We ran RPBE on r2SCAN geometries on vacancy-mediated copper diffusion in CoSi2 (Fm-3m, no. 225) (on Co's site, paired with a vacancy of Co, rich limits set by the pure elements or spontaneous vacancies, ignoring other compounds) (remark: the same calculation in r2SCAN missed its lab check; an upper bound; diffusion in real samples may be far faster) and found that its diffusion activation energy at the equilibrium vacancy concentration under Co-rich conditions is 4.50 eV and its diffusion activation energy at the equilibrium vacancy concentration under Si-rich conditions is 3.26 eV.
When aluminum vacancy diffusion in V2AlC (P6_3/mmc, no. 194) (self-diffusion) is calculated with RPBE on r2SCAN geometries (remark: the same calculation in r2SCAN missed its lab check; diffusion in real samples may be far faster), the diffusion activation energy at the equilibrium vacancy concentration, bulk Al reference is 3.39 eV.
When vacancy-mediated tantalum diffusion in NiAl (Pm-3m, no. 221) (on Ni's site, paired with a vacancy of Ni, rich limits set by the pure elements or spontaneous vacancies, ignoring other compounds) is calculated with PBEsol on r2SCAN geometries (remark: the same calculation in r2SCAN missed its lab check; an upper bound; diffusion in real samples may be far faster), the diffusion activation energy at the equilibrium vacancy concentration under Ni-rich conditions is 3.61 eV and the diffusion activation energy at the equilibrium vacancy concentration under Al-rich conditions is 2.49 eV.
When vacancy-mediated aluminum diffusion in RuTi (Pm-3m, no. 221) (on Ru's site, paired with a vacancy of Ru, rich limits set by the pure elements or spontaneous vacancies, ignoring other compounds) is calculated with optB86b-vdW on r2SCAN geometries (remark: the same calculation in r2SCAN missed its lab check; a structure wasn't relaxed in its final electronic state; an upper bound; diffusion in real samples may be far faster), the diffusion activation energy at the equilibrium vacancy concentration under Ru-rich conditions is 6.73 eV and the diffusion activation energy at the equilibrium vacancy concentration under Ti-rich conditions is 5.20 eV.
When vacancy-mediated copper diffusion in ZrN (Fm-3m, no. 225) (on Zr's site, paired with a vacancy of Zr, rich limits set by the pure elements or spontaneous vacancies, ignoring other compounds) is calculated with PBEsol on r2SCAN geometries (remark: the same calculation in r2SCAN missed its lab check; diffusion in real samples may be far faster), the diffusion activation energy at the equilibrium vacancy concentration under Zr-rich conditions is 5.90 eV and the diffusion activation energy at the equilibrium vacancy concentration under N-rich conditions is 2.93 eV.
When vacancy-mediated iron diffusion in RuAl (Pm-3m, no. 221) (on Al's site, paired with a vacancy of Al, rich limits set by the pure elements or spontaneous vacancies, ignoring other compounds) is calculated with DFT (r2SCAN) (remark: this method missed its lab check; the vacancy wasn't relaxed in its final electronic state; diffusion in real samples may be far faster), the diffusion activation energy at the equilibrium vacancy concentration under Ru-rich conditions is 6.25 eV and the diffusion activation energy at the equilibrium vacancy concentration under Al-rich conditions is 7.68 eV.
When aluminum vacancy diffusion in Ti2AlC (P6_3/mmc, no. 194) (self-diffusion) is calculated with PBEsol on r2SCAN geometries (remark: the same calculation in r2SCAN missed its lab check; diffusion in real samples may be far faster), the diffusion activation energy at the equilibrium vacancy concentration, bulk Al reference is 3.86 eV.
We ran DFT (r2SCAN) on vacancy-mediated manganese diffusion in Mo2N (I4_1/amd, no. 141) (on Mo's site, paired with a vacancy of Mo, rich limits set by the pure elements or spontaneous vacancies, ignoring other compounds) (remark: this method missed its lab check; the host's order may not be its lowest; the perfect host can distort, which makes this less sure; may not be converged with the cell's size; a lower path may be missing; diffusion in real samples may be far faster) and found that its diffusion activation energy at the equilibrium vacancy concentration under Mo-rich conditions is 2.87 eV and its diffusion activation energy at the equilibrium vacancy concentration under N-rich conditions is 2.85 eV.
We ran DFT (r2SCAN) on vacancy-mediated tungsten diffusion in Ta2N (P-31m, no. 162) (on Ta's site, paired with a vacancy of Ta, rich limits set by the pure elements or spontaneous vacancies, ignoring other compounds) (remark: this method missed its lab check; diffusion in real samples may be far faster) and found that its diffusion activation energy at the equilibrium vacancy concentration under Ta-rich conditions is 6.03 eV and its diffusion activation energy at the equilibrium vacancy concentration under N-rich conditions is 4.49 eV.
We ran DFT (r2SCAN) on vacancy-mediated sodium diffusion in CuAl2 (I4/mcm, no. 140) (on Al's site, paired with a vacancy of Al, rich limits set by the pure elements or spontaneous vacancies, ignoring other compounds) (remark: this method missed its lab check; an upper bound; diffusion in real samples may be far faster) and found that its diffusion activation energy at the equilibrium vacancy concentration under Cu-rich conditions is 1.64 eV and its diffusion activation energy at the equilibrium vacancy concentration under Al-rich conditions is 1.88 eV.
We ran DFT (r2SCAN) on vacancy-mediated ruthenium diffusion in NbN (P-6m2, no. 187) (on N's site, paired with a vacancy of N, rich limits set by the pure elements or spontaneous vacancies, ignoring other compounds) (remark: this method missed its lab check; may not be converged with the cell's size; a lower path may be missing; diffusion in real samples may be far faster) and found that its diffusion activation energy at the equilibrium vacancy concentration under Nb-rich conditions is 3.57 eV and its diffusion activation energy at the equilibrium vacancy concentration under N-rich conditions is 6.23 eV.
We ran RPBE on r2SCAN geometries on vacancy-mediated lanthanum diffusion in TiAl3 (I4/mmm, no. 139) (on Al's site, paired with a vacancy of Al, rich limits set by the pure elements or spontaneous vacancies, ignoring other compounds) (remark: the same calculation in r2SCAN missed its lab check; diffusion in real samples may be far faster) and found that its diffusion activation energy at the equilibrium vacancy concentration under Ti-rich conditions is 2.51 eV and its diffusion activation energy at the equilibrium vacancy concentration under Al-rich conditions is 3.03 eV.
When vacancy-mediated nickel diffusion in HfN (Fm-3m, no. 225) (on Hf's site, paired with a vacancy of Hf, rich limits set by the pure elements or spontaneous vacancies, ignoring other compounds) is calculated with optB86b-vdW on r2SCAN geometries (remark: the same calculation in r2SCAN missed its lab check; diffusion in real samples may be far faster), the diffusion activation energy at the equilibrium vacancy concentration under Hf-rich conditions is 4.52 eV and the diffusion activation energy at the equilibrium vacancy concentration under N-rich conditions is 2.87 eV.
We ran RPBE on r2SCAN geometries on vacancy-mediated cobalt diffusion in NiSi (Pnma, no. 62) (on Ni's site, paired with a vacancy of Ni, axes b < a < c, rich limits set by the pure elements or spontaneous vacancies, ignoring other compounds) (remark: the same calculation in r2SCAN missed its lab check; diffusion in real samples may be far faster) and found that its diffusion activation energy at the equilibrium vacancy concentration under Ni-rich conditions is 4.31 eV and its diffusion activation energy at the equilibrium vacancy concentration under Si-rich conditions is 3.38 eV.
When vacancy-mediated tungsten diffusion in Os (P6_3/mmc, no. 194) (on Os's site, paired with a vacancy of Os) is calculated with RPBE on r2SCAN geometries (remark: the same calculation in r2SCAN missed its lab check on differences between solutes), the intrinsic diffusion activation energy (equilibrium vacancies) is 6.07 eV and the activation energy of diffusion at a fixed vacancy concentration is 3.00 eV.
When vacancy-mediated ruthenium diffusion in Re (P6_3/mmc, no. 194) (on Re's site, paired with a vacancy of Re) is calculated with PBEsol on r2SCAN geometries (remark: the same calculation in r2SCAN missed its lab check on differences between solutes), the intrinsic diffusion activation energy (equilibrium vacancies) is 5.47 eV and the activation energy of diffusion at a fixed vacancy concentration is 1.98 eV.